| formula | space group | system | functional | remark | result | expt. |
|---|---|---|---|---|---|---|
| full-Heusler Co₂GaZr | - | aluminum-on-gallium substitution (Al_Ga), 1-in-8 replacement | PBEsol | - | mean density of states in a window of roughly ±0.4 eV centred on E_F 0.600 states/eV per atom; spin polarization P close to the Fermi level 32.73 %; net μ_spin per cell 7.86 Bohr magnetons; highest spin moment of any atom 0.562 Bohr magnetons | - |
| Ta4InTe4Se4 | F-43m | - | PBE | doubtful | mean density of states in a window of roughly ±0.4 eV centred on E_F 0.426 states/eV per atom | - |
| Al₁₀NbW | P312 | neutral niobium-on-aluminum antisite defect (Nb_Al) (site 1 of 5), simulation box of 36 atoms | PBE | - | mean density of states in a window of roughly ±0.4 eV centred on E_F 0.252 states/eV per atom | - |
| Ge₂InSbTe₅ | P3m1 | - | r²SCAN+rVV10 | - | mean density of states in a window of roughly ±0.4 eV centred on E_F 0.273 states/eV per atom | - |
| CsCl-type ruthenium aluminide | - | - | PBE | - | mean density of states in a window of roughly ±0.4 eV centred on E_F 0.738 states/eV per atom | - |
| BeCo | Pm-3m | Ga substituting for Be, 1 in 16 | PBE | - | mean density of states in a window of roughly ±0.4 eV centred on E_F 0.889 states/eV per atom; spin polarization P close to the Fermi level -37.89 %; highest spin moment of any atom 0.457 Bohr magnetons | - |
| CaF2-type AuIn₂ | - | - | revPBE | doubtful | mean density of states in a window of roughly ±0.4 eV centred on E_F 0.324 states/eV per atom | - |
| Ba₂Cu₂LaO₈Ta | P4/mmm | neutral vacancy on the oxygen sublattice (V_O) (next to 2 Ta), simulation box of 28 atoms | r2SCAN | - | mean density of states in a window of roughly ±0.4 eV centred on E_F 0.141 states/eV per atom | - |
| CHfN₂Ti₂ | Immm | - | WC | - | mean density of states in a window of roughly ±0.4 eV centred on E_F 0.335 states/eV per atom | - |
| Sn4As3 | R-3m | neutral As vacancy (site 1 of 2), 28-atom cell | PBEsol | - | mean density of states in a window of roughly ±0.4 eV centred on E_F 0.375 states/eV per atom | - |
| hessite (silver telluride) | - | - | PBEsol | doubtful | mean density of states in a window of roughly ±0.4 eV centred on E_F 0.090 states/eV per atom | - |
| LaFe4P12 | Im-3 | Mn substituting for Fe, 12.5% Mn | LDA | - | mean density of states in a window of roughly ±0.4 eV centred on E_F 0.315 states/eV per atom; spin polarization P close to the Fermi level -38.45 %; net μ_spin per cell 2.438 Bohr magnetons; highest spin moment of any atom 2.375 Bohr magnetons | - |
| SrIr2 | Fd-3m | Ni substituting for Ir, 1 in 16 | PBE | - | mean density of states in a window of roughly ±0.4 eV centred on E_F 0.966 states/eV per atom | - |
| ordered W₀.₂₅Mo₀.₇₅N | P3̄m1 | neutral vacancy on the tungsten sublattice (V_W), simulation box of 32 atoms | r2SCAN | - | mean density of states in a window of roughly ±0.4 eV centred on E_F 0.366 states/eV per atom | - |
| In2GaAs2Sb | P3m1 | - | RPBE | - | mean density of states in a window of roughly ±0.4 eV centred on E_F 0.074 states/eV per atom | - |
| N₂Nb₂SiTa₂ | F222 | - | PBE | - | mean density of states in a window of roughly ±0.4 eV centred on E_F 0.504 states/eV per atom | - |
| niobium disilicide | P3₂12 | neutral niobium-on-silicon antisite defect (Nb_Si), simulation box of 27 atoms | PBEsol | - | mean density of states in a window of roughly ±0.4 eV centred on E_F 0.356 states/eV per atom | - |
| ordered Hf₀.₇₅Ti₀.₂₅N | Cmmm | tungsten-on-hafnium substitution (W_Hf) (site 1 of 2), x_W = 8.33% | PBE | - | mean density of states in a window of roughly ±0.4 eV centred on E_F 0.354 states/eV per atom | - |
| manganese disulfide | Pa3̄ | - | PBEsol | - | mean density of states in a window of roughly ±0.4 eV centred on E_F 0.636 states/eV per atom; spin polarization P close to the Fermi level -94.63 %; highest spin moment of any atom 1.097 Bohr magnetons | MnS2 (pyrite, Pa-3): ordered moment = 5 μB (for Mn) |
| NbSe₄W | P6̄m2 | neutral vacancy on the selenium sublattice (V_Se) (next to 3 W), simulation box of 24 atoms | rVV10 | doubtful | mean density of states in a window of roughly ±0.4 eV centred on E_F 0.488 states/eV per atom | - |
| Ni6PGaSn | P-6 | - | PBEsol | - | mean density of states in a window of roughly ±0.4 eV centred on E_F 0.296 states/eV per atom; mixing energy relative to Ni₆PSn₂ and Ni₆PGa₂ in the P6̄2m structure -0.646 meV atom⁻¹ | - |
| Ag₃AlCu₃Sn | Pm | - | PBEsol | - | mean density of states in a window of roughly ±0.4 eV centred on E_F 0.280 states/eV per atom | - |
| B₂MgSi₂ | P2₁/c | - | r2SCAN | - | mean density of states in a window of roughly ±0.4 eV centred on E_F 0.224 states/eV per atom | - |
| IrO₄Ru | Cmmm | chlorine-on-oxygen substitution (Cl_O) (next to 2 Ir and 1 Ru), in-plane biaxial strain of -1.5%, (100)-oriented ({110} in the tetragonal setting), 1 of 16 sites doped | PBEsol | - | mean density of states in a window of roughly ±0.4 eV centred on E_F 0.507 states/eV per atom | - |